DFT results

formula & space group & theory & calculated E_g^dir [eV] \\
\hline
BaPbSn2O6 & P4/mmm, tetragonal & r2SCAN0 & 4.684 \\